Simulation summary

MgAg3 (Pmmn) by PET-MAD-S 1.6 (machine-learned potential) => Hill-averaged shear modulus G$_{H}$ 28.35 GPa, Hill Young's modulus E$_{H}$ 75.38 GPa, Hill-averaged Poisson ratio 0.330, longitudinal wave speed c$_{L}$ in a polycrystal 3.682 km/s, polycrystalline transverse sound velocity 1.856 km/s, Debye temperature Θ$_{D}$ from the average sound velocity 238.4 K
copper indium disulfide (CuInS$_{2}$) (No. 39) by MACE-MPA-0 (machine-learned potential) => Hill-averaged shear modulus G$_{H}$ 20.90 GPa, Hill Young's modulus E$_{H}$ 56.08 GPa, maximum zone-centre vibrational frequency of the computational cell 322.5 1/cm, energy relative to the I$\bar{4}$2d ordering 30.74 meV atom⁻¹, Hill-averaged Poisson ratio 0.342, longitudinal wave speed c$_{L}$ in a polycrystal 4.353 km/s
Ga4Al2As3Bi3 (P3m1) by DFT (r2SCAN) => Hill-averaged shear modulus G$_{H}$ 32.83 GPa, Hill Young's modulus E$_{H}$ 82.01 GPa, elastic tensor component C$_{11}$ 103.3 GPa, elastic tensor component C$_{12}$ 31.91 GPa, elastic tensor component C$_{13}$ 25.99 GPa, elastic tensor component C$_{33}$ 116.2 GPa
ordered Cu2SnSe0.5S0.5Te2 (Cm) by PET-OMAD-S (machine-learned potential) => Hill-averaged shear modulus G$_{H}$ 18.56 GPa, Hill Young's modulus E$_{H}$ 50.13 GPa, Hill-averaged Poisson ratio 0.351, longitudinal wave speed c$_{L}$ in a polycrystal 3.669 km/s, polycrystalline transverse sound velocity 1.760 km/s, Debye temperature Θ$_{D}$ from the average sound velocity 199.6 K
HfFe2Sn3 (Cmmm) by PET-OMat-S (machine-learned potential) => Hill-averaged shear modulus G$_{H}$ 40.95 GPa, Hill Young's modulus E$_{H}$ 101.5 GPa, Hill-averaged Poisson ratio 0.239, longitudinal wave speed c$_{L}$ in a polycrystal 3.665 km/s, polycrystalline transverse sound velocity 2.146 km/s, Debye temperature Θ$_{D}$ from the average sound velocity 260.5 K
ZrRuFeSn (No. 216), in the ZrRuFeGe lattice by DFT (r2SCAN) => Hill-averaged shear modulus G$_{H}$ 146.8 GPa, Hill Young's modulus E$_{H}$ 378.6 GPa, elastic tensor component C$_{11}$ 485.3 GPa, elastic tensor component C$_{12}$ 207.6 GPa, elastic tensor component C$_{44}$ 152.3 GPa
MnPt$_{5}$ (No. 38) by PET-OMat-S (machine-learned potential) => Hill-averaged shear modulus G$_{H}$ 51.38 GPa, Hill Young's modulus E$_{H}$ 140.3 GPa, maximum zone-centre vibrational frequency of the computational cell 190.8 1/cm, Hill-averaged Poisson ratio 0.365, longitudinal wave speed c$_{L}$ in a polycrystal 3.617 km/s, polycrystalline transverse sound velocity 1.667 km/s
Pt$_{2}$Ga (No. 194) by PET-OMat-S (machine-learned potential) => Hill-averaged shear modulus G$_{H}$ 29.23 GPa, Hill Young's modulus E$_{H}$ 83.52 GPa, elastic tensor component C$_{11}$ 258.7 GPa, elastic tensor component C$_{12}$ 231.2 GPa, elastic tensor component C$_{13}$ 130.9 GPa, elastic tensor component C$_{33}$ 269.2 GPa
AuAg (No. 166) by EAM (force field) => Hill-averaged shear modulus G$_{H}$ 34.11 GPa, Hill Young's modulus E$_{H}$ 94.51 GPa, relative energy vs. the I41/amd polymorph -11.74 meV atom⁻¹, Hill-averaged Poisson ratio 0.386, longitudinal wave speed c$_{L}$ in a polycrystal 3.482 km/s, polycrystalline transverse sound velocity 1.503 km/s
Hg$_{3}$Zn$_{3}$SSe$_{5}$ (No. 156) by Stillinger-Weber (force field) => Hill-averaged shear modulus G$_{H}$ 24.11 GPa, Hill Young's modulus E$_{H}$ 64.00 GPa, elastic tensor component C$_{11}$ 103.3 GPa, elastic tensor component C$_{12}$ 48.73 GPa, elastic tensor component C$_{13}$ 40.58 GPa, elastic tensor component C$_{33}$ 91.73 GPa
MgPt5Al2 (I4/mmm) by EAM (force field) (remark: doubtful: it relaxed to a cell whose proportions differ from the given one's by over 8%) => Hill-averaged shear modulus G$_{H}$ 53.90 GPa, Hill Young's modulus E$_{H}$ 149.0 GPa, elastic tensor component C$_{11}$ 265.3 GPa, elastic tensor component C$_{12}$ 194.3 GPa, elastic tensor component C$_{13}$ 184.3 GPa, elastic tensor component C$_{33}$ 250.3 GPa
RhCu$_{7}$ (No. 225) by GFN1-xTB (tight binding) => Hill-averaged shear modulus G$_{H}$ 24.69 GPa, Hill Young's modulus E$_{H}$ 67.68 GPa, elastic tensor component C$_{11}$ 105.9 GPa, elastic tensor component C$_{12}$ 77.62 GPa, elastic tensor component C$_{44}$ 35.88 GPa, Hill-averaged Poisson ratio 0.370
AgAu$_{3}$Al$_{4}$O$_{8}$ (No. 166) by SevenNet-0 (machine-learned potential) => Hill-averaged shear modulus G$_{H}$ 57.51 GPa, Hill Young's modulus E$_{H}$ 154.8 GPa, elastic tensor component C$_{11}$ 254.5 GPa, elastic tensor component C$_{12}$ 88.14 GPa, elastic tensor component C$_{13}$ 108.5 GPa, elastic tensor component C$_{33}$ 445.4 GPa
Pb$_{2}$HgS$_{2}$I$_{2}$ (No. 12) by rev-vdW-DF2 => Hill-averaged shear modulus G$_{H}$ 9.76 GPa, Hill Young's modulus E$_{H}$ 25.60 GPa, Hill-averaged Poisson ratio 0.311, longitudinal wave speed c$_{L}$ in a polycrystal 2.283 km/s, polycrystalline transverse sound velocity 1.195 km/s
Ru2Ir3Ag3 (Pmm2) by SevenNet-l3i5 (machine-learned potential) => Hill-averaged shear modulus G$_{H}$ 37.54 GPa, Hill Young's modulus E$_{H}$ 104.8 GPa, Hill-averaged Poisson ratio 0.395, longitudinal wave speed c$_{L}$ in a polycrystal 3.822 km/s, polycrystalline transverse sound velocity 1.591 km/s, Debye temperature Θ$_{D}$ from the average sound velocity 215.3 K
Sb2RuTiO6 (C2/m) by MACE-MPA-0 (machine-learned potential) => Hill-averaged shear modulus G$_{H}$ 34.36 GPa, Hill Young's modulus E$_{H}$ 93.70 GPa, Hill-averaged Poisson ratio 0.364, longitudinal wave speed c$_{L}$ in a polycrystal 5.081 km/s, polycrystalline transverse sound velocity 2.352 km/s, Debye temperature Θ$_{D}$ from the average sound velocity 334.9 K
AgMnSe2 (R3m) by SevenNet-l3i5 (machine-learned potential) => Hill-averaged shear modulus G$_{H}$ 11.57 GPa, Hill Young's modulus E$_{H}$ 32.65 GPa, elastic tensor component C$_{11}$ 74.04 GPa, elastic tensor component C$_{12}$ 45.38 GPa, elastic tensor component C$_{13}$ 52.97 GPa, elastic tensor component C$_{33}$ 119.6 GPa
PbMg2As2O8 (R-3) by SevenNet-0 (machine-learned potential) => Hill-averaged shear modulus G$_{H}$ 33.82 GPa, Hill Young's modulus E$_{H}$ 85.33 GPa, elastic tensor component C$_{11}$ 159.7 GPa, elastic tensor component C$_{12}$ 69.53 GPa, elastic tensor component C$_{13}$ 34.18 GPa, elastic tensor component C$_{33}$ 50.13 GPa
Ni$_{4}$N$_{3}$ (No. 139) by SevenNet-l3i5 (machine-learned potential) => Hill-averaged shear modulus G$_{H}$ 42.74 GPa, Hill Young's modulus E$_{H}$ 120.4 GPa, elastic tensor component C$_{11}$ 283.8 GPa, elastic tensor component C$_{12}$ 208.0 GPa, elastic tensor component C$_{13}$ 175.6 GPa, elastic tensor component C$_{33}$ 283.0 GPa
Ga$_{2}$NP (No. 31) by SOGGA11 => Hill-averaged shear modulus G$_{H}$ 55.99 GPa, Hill Young's modulus E$_{H}$ 145.5 GPa, Hill-averaged Poisson ratio 0.299, Vickers hardness predicted by an empirical model 8.455 GPa, longitudinal wave speed c$_{L}$ in a polycrystal 6.268 km/s, polycrystalline transverse sound velocity 3.353 km/s
Hg$_{2}$ZnSeTe$_{2}$ (No. 156) by DFT (PBEsol) => Hill-averaged shear modulus G$_{H}$ 15.03 GPa, Hill Young's modulus E$_{H}$ 40.62 GPa, elastic tensor component C$_{11}$ 65.80 GPa, elastic tensor component C$_{12}$ 34.56 GPa, elastic tensor component C$_{13}$ 32.26 GPa, elastic tensor component C$_{33}$ 82.45 GPa
Sr$_{4}$As$_{2}$O (No. 107) by MACE-MPA-0 (machine-learned potential) => Hill-averaged shear modulus G$_{H}$ 28.78 GPa, Hill Young's modulus E$_{H}$ 72.02 GPa, elastic tensor component C$_{11}$ 101.2 GPa, elastic tensor component C$_{12}$ 23.86 GPa, elastic tensor component C$_{13}$ 26.01 GPa, elastic tensor component C$_{33}$ 81.68 GPa
Eu$_{2}$Pt (No. 225) by SevenNet-l3i5 (machine-learned potential) => Hill-averaged shear modulus G$_{H}$ 14.45 GPa, Hill Young's modulus E$_{H}$ 39.26 GPa, Hill-averaged Poisson ratio 0.359, longitudinal wave speed c$_{L}$ in a polycrystal 2.733 km/s, polycrystalline transverse sound velocity 1.283 km/s, Debye temperature Θ$_{D}$ from the average sound velocity 136.2 K
CoPdGeSi3 (R3m), on the lattice of CoNiGeSi3 by MACE-MPA-0 (machine-learned potential) => Hill-averaged shear modulus G$_{H}$ 19.15 GPa, Hill Young's modulus E$_{H}$ 55.83 GPa, elastic tensor component C$_{11}$ 266.1 GPa, elastic tensor component C$_{12}$ 196.0 GPa, elastic tensor component C$_{13}$ 214.2 GPa, elastic tensor component C$_{33}$ 220.7 GPa
Ni$_{2}$CuAl$_{4}$ (No. 139) by DFT (r2SCAN) (remark: doubtful) => Hill-averaged shear modulus G$_{H}$ 67.84 GPa, Hill Young's modulus E$_{H}$ 172.1 GPa, elastic tensor component C$_{11}$ 213.2 GPa, elastic tensor component C$_{12}$ 65.20 GPa, elastic tensor component C$_{33}$ 202.4 GPa, Hill-averaged Poisson ratio 0.268
HfV4Mo (Cmmm), on the lattice of TiV4Mo by PET-OMat-S (machine-learned potential) => Hill-averaged shear modulus G$_{H}$ 46.76 GPa, Hill Young's modulus E$_{H}$ 130.2 GPa, Hill-averaged Poisson ratio 0.392, longitudinal wave speed c$_{L}$ in a polycrystal 5.339 km/s, polycrystalline transverse sound velocity 2.252 km/s, Debye temperature Θ$_{D}$ from the average sound velocity 312.0 K
Cr$_{3}$Au (No. 223) by PET-OMat-S (machine-learned potential) => Hill-averaged shear modulus G$_{H}$ 45.43 GPa, Hill Young's modulus E$_{H}$ 123.8 GPa, elastic tensor component C$_{11}$ 263.7 GPa, elastic tensor component C$_{12}$ 93.37 GPa, elastic tensor component C$_{44}$ 29.00 GPa, Hill-averaged Poisson ratio 0.363
Ba$_{6}$SnO$_{8}$ (No. 225) by DFT (PBEsol) => Hill-averaged shear modulus G$_{H}$ 37.67 GPa, Hill Young's modulus E$_{H}$ 97.58 GPa, elastic tensor component C$_{12}$ 51.02 GPa, elastic tensor component C$_{44}$ 34.65 GPa, Hill-averaged Poisson ratio 0.295
Al$_{3}$Ga (No. 221) by MACE-MPA-0 (machine-learned potential) => Hill-averaged shear modulus G$_{H}$ 20.30 GPa, Hill Young's modulus E$_{H}$ 55.97 GPa, elastic tensor component C$_{11}$ 101.8 GPa, elastic tensor component C$_{12}$ 64.62 GPa, elastic tensor component C$_{44}$ 21.53 GPa, Hill-averaged Poisson ratio 0.379
Li$_{3}$AsSe$_{4}$ (No. 215) by BEEF-vdW => Hill-averaged shear modulus G$_{H}$ 14.13 GPa, Hill Young's modulus E$_{H}$ 36.03 GPa, elastic tensor component C$_{11}$ 39.20 GPa, elastic tensor component C$_{12}$ 20.50 GPa, elastic tensor component C$_{44}$ 18.63 GPa, Hill-averaged Poisson ratio 0.275
Rb2Li2ZrSe4 (C222) by DFT (r2SCAN) => Hill-averaged shear modulus G$_{H}$ 9.79 GPa, Hill Young's modulus E$_{H}$ 24.64 GPa, Hill-averaged Poisson ratio 0.259, longitudinal wave speed c$_{L}$ in a polycrystal 2.886 km/s, polycrystalline transverse sound velocity 1.647 km/s
monoclinic calcium dicarbide-II by PET-OMat-S (machine-learned potential) => Hill-averaged shear modulus G$_{H}$ 16.64 GPa, Hill Young's modulus E$_{H}$ 44.99 GPa, Hill-averaged Poisson ratio 0.352, longitudinal wave speed c$_{L}$ in a polycrystal 5.767 km/s, polycrystalline transverse sound velocity 2.759 km/s, Debye temperature Θ$_{D}$ from the average sound velocity 364.9 K